Computed values

According to TASK, an O vacancy near the interface of amorphous Al2O3 on bixbyite In2O3(001) (5.2 Å into the amorphous Al2O3 from interface 1, at a site bonded to 3 Al) (remark: one site in one model; the defect moves or rebonds away from this site; a nearby site is lower; a lower state of another sort isn't counted; not converged with the cell's size; a lower structure may be missing; the same calculation in HSE06 missed its lab check) has a transition level above valence band of bixbyite In2O3 (+2/+1) of 1.60 eV.